Calculated properties

Compound & Case & Theory & Remark & log10 uptake-rate ratio, Mo(110) over SiO2, at 150 °C (lower bound) & log10 uptake-rate ratio, Mo(110) over SiO2, at 250 °C (lower bound) & log10 uptake-rate ratio, Mo(110) over SiO2, at 350 °C (lower bound) & Upper limit of log10(R_Mo(110)/R_SiO2) for uptake at 150 °C & Upper limit of log10(R_Mo(110)/R_SiO2) for uptake at 250 °C & Upper limit of log10(R_Mo(110)/R_SiO2) for uptake at 350 °C \\
\hline
pair of bare Mo(110) and, as its reference, amorphous SiO2 with 4.1 OH/nm² & initial uptake of tricarbonyl(cycloheptatriene)molybdenum after the inhibitor pyridine (100 Pa; a layer with a one-molecule gap in each cell wherever it stays), precursor gas at 10 Pa & transition-state theory on rev-vdW-DF2//r2SCAN+rVV10 (no better than guessing on published processes) & this method missed its lab check on sticking probabilities; first steps on ideal surfaces, not a film's selectivity; one patch of a glass that a learned potential made; the limits are for a further step that takes 1 s or no time; the slab has a lower form; this approach missed its lab check on selectivity; uptake on Mo(110) is rough; uptake on SiO2 may be too low & -12.3 & -10.3 & -9.0 & -10.5 & -6.5 & -3.7 \\